DFT results

PET-OMat-S (machine-learned potential) gives hexagonal HfNiGa (P-62m) (biaxial ε∥ = +3%, (0001) plane) a total energy per atom referenced to zero strain of 10.57 meV per atom and an average in-plane normal stress (+ tensile, − compressive) of 3.755 GPa.
SevenNet-l3i5+D3(BJ) (machine-learned potential) predicts that Zn2HgTe3 (P1) (-2.4% uniaxial strain along [001]) has a total energy per atom referenced to zero strain of 2.014 meV per atom and a uniaxial stress σ (positive in tension) of -0.977 GPa.
PET-OMat-S (machine-learned potential) predicts that triclinic Rb2TeSeS4 (P1) (uniaxial strain ε = +2.4% along [001]) has a total energy per atom referenced to zero strain of 0.476 meV per atom and a uniaxial stress σ (positive in tension) of 0.177 GPa.
r2SCAN meta-GGA predicts that rhombohedral LaAlS3 (R-3c) (uniaxial strain ε = +1.5% along [1-100]) has a total energy per atom referenced to zero strain of 1.151 meV per atom and a uniaxial stress σ (positive in tension) of 1.258 GPa.
DFT (PBEsol) predicts that orthorhombic Cd3CaO4 (Cmmm) (under biaxial strain of +1% in the (001) plane, other dimensions fixed) has a total energy per atom referenced to zero strain of 2.187 meV per atom and an average in-plane normal stress (+ tensile, − compressive) of 2.924 GPa.
r2SCAN meta-GGA predicts that chalcopyrite AgGaS2 (uniaxial strain ε = +3% along [100]) has a total energy per atom referenced to zero strain of 2.386 meV per atom and a uniaxial stress σ (positive in tension) of 1.262 GPa.
DFT (PBEsol) gives 3R-LaCuO2 (biaxial ε∥ = -1.6%, (10-10) plane) a total energy per atom referenced to zero strain of 5.927 meV per atom and an average in-plane normal stress (+ tensile, − compressive) of -3.250 GPa.
PBEsol+D3(BJ) gives perovskite RbCaH3 (under biaxial strain of +2.4% in the (001) plane, other dimensions fixed) a total energy per atom referenced to zero strain of 4.232 meV per atom and an average in-plane normal stress (+ tensile, − compressive) of 1.544 GPa.
DFT (PBEsol) predicts that MgPbSSe (R3m) (+2.4% uniaxial strain along [0001], other dimensions held) has a total energy per atom referenced to zero strain of 4.070 meV per atom and a uniaxial stress σ (positive in tension) of 2.392 GPa.
PET-OMat-S (machine-learned potential) predicts that tetragonal La5InSe4 (I4/m) (uniaxial strain ε = +2% along [110]) has a total energy per atom referenced to zero strain of 2.213 meV per atom and a uniaxial stress σ (positive in tension) of 1.201 GPa.
PET-OMAD-S (machine-learned potential) gives monoclinic Si5C (P2/m) (biaxial ε∥ = -0.75%, (001) plane) a total energy per atom referenced to zero strain of 1.356 meV per atom and an average in-plane normal stress (+ tensile, − compressive) of -1.782 GPa.
MACE-MPA-0 (machine-learned potential) gives Y2NiZn (P21/m) (+0.8% uniaxial strain along [001]) a total energy per atom referenced to zero strain of 0.119 meV per atom and a uniaxial stress σ (positive in tension) of 0.244 GPa.
PET-MAD-S 1.6 (machine-learned potential) gives monoclinic Hf5TiC2N4 (C2/m) (under biaxial strain of +1.5% in the (001) plane, other dimensions fixed) a total energy per atom referenced to zero strain of 8.756 meV per atom and an average in-plane normal stress (+ tensile, − compressive) of 7.720 GPa.
MACE-MPA-0 (machine-learned potential) gives LiSb3O4Br2 (Amm2) (+2% biaxial strain in the (100) plane) a total energy per atom referenced to zero strain of 4.239 meV per atom and an average in-plane normal stress (+ tensile, − compressive) of 1.730 GPa.
PET-OMat-S (machine-learned potential) predicts that triclinic CuV2O6 (P-1) (biaxial ε∥ = -2.4%, (001) plane) has a total energy per atom referenced to zero strain of 4.731 meV per atom and an average in-plane normal stress (+ tensile, − compressive) of -2.229 GPa.
Stillinger-Weber (force field) gives Cd5Hg2Te7 (R3m) (+3% biaxial strain in the (0001) plane) a total energy per atom referenced to zero strain of 14.15 meV per atom and an average in-plane normal stress (+ tensile, − compressive) of 2.164 GPa.
MACE-MPA-0 (machine-learned potential) gives SiGe4 (R-3m) (-1% biaxial strain in the (11-20) plane) a total energy per atom referenced to zero strain of 2.316 meV per atom and an average in-plane normal stress (+ tensile, − compressive) of -1.688 GPa.
CHGNet 0.3.0+D3(BJ) (machine-learned potential) gives rhombohedral C4Cl3CoO4Si (R3) (uniaxial strain ε = +0.75% along [11-20]) a total energy per atom referenced to zero strain of -0.063 meV per atom and a uniaxial stress σ (positive in tension) of 0.026 GPa.
r2SCAN meta-GGA predicts that trigonal Ga4Al2As3Sb3 (P3m1) (biaxial ε∥ = -3%, (0001) plane) has a total energy per atom referenced to zero strain of 21.97 meV per atom and an average in-plane normal stress (+ tensile, − compressive) of -4.694 GPa.
MACE-MPA-0 (machine-learned potential) gives wurtz-kesterite Cu2ZnSiS4 (biaxial ε∥ = -3%, (001) plane) a total energy per atom referenced to zero strain of 13.80 meV per atom and an average in-plane normal stress (+ tensile, − compressive) of -3.956 GPa.
CHGNet 0.3.0+D3(BJ) (machine-learned potential) predicts that 2H β-CuCNS (uniaxial ε_[11-20] = -4.5%, ε⊥ = 0) has a total energy per atom referenced to zero strain of -7.613 meV per atom and a uniaxial stress σ (positive in tension) of 0.142 GPa.
r2SCAN+D3(BJ) gives monoclinic Hf3PtS2Se6 (P2/m) (uniaxial ε_[010] = +1%, ε⊥ = 0) a total energy per atom referenced to zero strain of 0.991 meV per atom and a uniaxial stress σ (positive in tension) of 1.430 GPa.
GFN1-xTB (tight binding) gives hexagonal TiMoS4 (P-6m2) (under biaxial strain of +2% in the (0001) plane, other dimensions fixed) (remark: doubtful: it relaxed to a cell whose proportions differ from the given one's by over 8%) a total energy per atom referenced to zero strain of 8.297 meV per atom and an average in-plane normal stress (+ tensile, − compressive) of 3.424 GPa.
CHGNet 0.3.0 (machine-learned potential) predicts that γ-Nb4N3 (I4/mmm) (shear strain of +2.25% between the [001] and [100] directions) has a total energy per atom referenced to zero strain of 0.264 meV per atom and a shearing stress (τ) of 0.475 GPa.